* NbAl3Ca3Si2O14 (P321, #150), substitutional Ti on the Nb site: r²SCAN with HSE06 band edges (remark: further charges may be stable) (0/−) charge transition level above the VBM 1.68 eV, (0/−) charge transition level below the CBM 3.92 eV
* PtSiSb (Pbca, #61), vacant Pt site: HSE06 (0/−) charge transition level above the VBM 0.33 eV, (0/−) charge transition level below the CBM 0.06 eV
* SbO2F (Cc, #9), antisite F on the O sublattice, site 4a: 0.07 0.08 0.75: DD-RSH-CAM (remark: further charges may be stable) (+/0) charge transition level above the VBM 4.89 eV, (+/0) charge transition level below the CBM 0.05 eV, (0/−) charge transition level above the VBM 4.94 eV, (0/−) charge transition level below the CBM 0.00 eV
* Sn2O5S (P-42_1c, #114), vacant O site, site multiplicity 8, Wyckoff letter e, coordinates 0.16 0.72 0.01: r²SCAN with HSE06 band edges (remark: further charges may be stable) (2+/0) charge transition level above the VBM 1.01 eV
* Sr3B6O11F2 (P2_1, #4), vacant B site, site 2a: 0.1 0.86 0.94: r²SCAN with HSE06 band edges (0/2−) charge transition level above the VBM 2.52 eV, (0/2−) charge transition level below the CBM 4.73 eV
* SbSiTe3 (R-3, #148), substitutional I on the Te site: DD-RSH-CAM (remark: further charges may be stable) (+/−) charge transition level above the VBM 0.77 eV, (+/−) charge transition level below the CBM 0.12 eV
* UO3 (Pm-3m, #221), interstitial Cu atom: r²SCAN with HSE06 band edges (remark: further charges may be stable; The perfect crystal gains by a distortion that a defect or a carrier set off in another calculation, so it is probably unstable at 0 K, and these numbers are for the undistorted form) (3+/2+) charge transition level above the VBM 1.17 eV
* 3C-SiC, substitutional Co on the C site: HSE06 (remark: further charges may be stable) (+/0) charge transition level above the VBM 2.19 eV
* Ga2CuAsSe2 (I-4m2, #119), substitutional O on the As site: HSE06 (remark: further charges may be stable) (+/−) charge transition level above the VBM 0.47 eV, (+/−) charge transition level below the CBM 0.41 eV
* Sb2Se3 (C2/m, #12), vacant Se site, site multiplicity 4, Wyckoff letter i, coordinates 0.12, 0, 0.96: HSE06 (remark: further charges may be stable) (2+/0) charge transition level above the VBM 0.57 eV, (2+/0) charge transition level below the CBM 0.26 eV
* IrBiS (P2_13, #198), interstitial H atom: DD-RSH-CAM (remark: further charges may be stable) (+/−) charge transition level above the VBM 1.04 eV, (+/−) charge transition level below the CBM 0.16 eV
* TiCa2O4 (Pnma, #62), substitutional N on the O site, Wyckoff site 4c, atomic coordinates 0.05, 0.25, 0.72: HSE06 (remark: further charges may be stable) (3+/2+) charge transition level above the VBM 1.39 eV, (3+/2+) charge transition level below the CBM 4.44 eV, (2+/0) charge transition level above the VBM 1.61 eV, (2+/0) charge transition level below the CBM 4.22 eV, (0/−) charge transition level above the VBM 2.65 eV, (0/−) charge transition level below the CBM 3.18 eV
* amorphous Si3N4, Cd on Si's site, mean over sites: r2SCAN (remark: the same calculation in HSE06 failed its lab check in oxides; a learned potential made the glass) (−/2−) charge transition level above the VBM 0.65 eV
* rock-salt ScN (Fm-3m), interstitial N: r²SCAN with HSE06 band edges (0/−) charge transition level above the VBM 0.53 eV, (0/−) charge transition level below the CBM 0.39 eV
* γ-Ge3N4 (Fd-3m), P on N's site: r²SCAN with HSE06 band edges (remark: further charges may be stable) (4+/0) charge transition level above the VBM 1.22 eV, (4+/0) charge transition level below the CBM 2.22 eV
* tetragonal TiPbO3 (P4mm, #99), interstitial Fe atom: r²SCAN with HSE06 band edges (remark: further charges may be stable) (4+/3+) charge transition level above the VBM 0.36 eV
* alpha-Al2O3, pair made of substitutional Cl on the O site and substitutional La on the Al site: r2SCAN (remark: Cl_O–La_Al(-1) is lower with its parts further apart; the host may rearrange around Cl_O–La_Al(-1)) (+/−) charge transition level above the VBM 7.13 eV
* SrSn3S4 (Pm), In on Sn's site, site 1b at 0.72 0.5 0.24: HSE06 (remark: further charges may be stable) (+/−) charge transition level above the VBM 0.15 eV, (+/−) charge transition level below the CBM 0.93 eV
* Ruddlesden–Popper Sn2Ba3O7, interstitial H atom: r²SCAN with HSE06 band edges (+/0) charge transition level above the VBM 3.52 eV, (+/0) charge transition level below the CBM 0.02 eV, (0/−) charge transition level above the VBM 3.52 eV, (0/−) charge transition level below the CBM 0.02 eV
* AgBiS2 (R-3m), S vacancy: DD-RSH-CAM (remark: further charges may be stable) (2+/0) charge transition level above the VBM 0.60 eV, (2+/0) charge transition level below the CBM 0.43 eV
* double perovskite NbDySr2O6, vacant Nb site: r²SCAN with HSE06 band edges (remark: 4f levels left out) (0/−) charge transition level above the VBM 1.97 eV, (0/−) charge transition level below the CBM 2.90 eV
* SnPF7 (P1, #1), substitutional O on the F site, site 1a: 0.03 0.95 0.43: r²SCAN+rVV10 with HSE06 band edges (+/0) charge transition level above the VBM 1.44 eV
* CdGeAsP (I2_12_12_1, #24), substitutional Gd on the Cd site: r²SCAN with HSE06 band edges (remark: 4f levels left out) (+/0) charge transition level above the VBM 1.05 eV
* rhombohedral perovskite AlLaO3, pair made of substitutional Mg on the Al site and substitutional Mg on the Al site: PBE0 (remark: the host may rearrange around Mg_Al–Mg_Al(+1); the host may rearrange around Mg_Al–Mg_Al(0); a level of Mg_Al–Mg_Al may be missing) (+/0) charge transition level above the VBM 0.65 eV
* YBiO4 (P2/c), W on Bi's site: r²SCAN with HSE06 band edges (remark: further charges may be stable) (+/0) charge transition level above the VBM 2.15 eV, (+/0) charge transition level below the CBM 0.01 eV
* In2AgAsS2 (I-4m2, #119), vacant S site: DD-RSH-CAM (2+/0) charge transition level above the VBM 0.46 eV, (2+/0) charge transition level below the CBM 0.53 eV
* Ba7ZrB6O18 (R-3, #148), substitutional Nb on the Zr site: r²SCAN with HSE06 band edges (remark: further charges may be stable) (+/0) charge transition level above the VBM 3.46 eV, (+/0) charge transition level below the CBM 2.29 eV
* cubic diamond (C), pair made of P on a lattice site and P on a lattice site: r2SCAN (remark: P_C–P_C(0) is lower with its parts further apart) (+/0) charge transition level above the VBM 3.37 eV
* Al3Sr3Ge2SbO14 (P321, #150), substitutional W on the Sb site: r²SCAN with HSE06 band edges (+/0) charge transition level above the VBM 4.21 eV, (+/0) charge transition level below the CBM 1.26 eV, (0/−) charge transition level below the CBM 0.28 eV
* ringwoodite (Mg2SiO4), substitutional N on the O site: r²SCAN with HSE06 band edges (+/0) charge transition level above the VBM 2.00 eV, (+/0) charge transition level below the CBM 4.99 eV
* Ca3WO6 (R-3), interstitial Ca: r²SCAN with HSE06 band edges (remark: further charges may be stable) (+/0) charge transition level above the VBM 4.25 eV, (+/0) charge transition level below the CBM 0.62 eV
* chalcopyrite GaAgSe2 (I-42d, #122), Ga interstitial: r²SCAN+rVV10 with HSE06 band edges (remark: further charges may be stable) (3+/+) charge transition level above the VBM 0.36 eV, (3+/+) charge transition level below the CBM 1.08 eV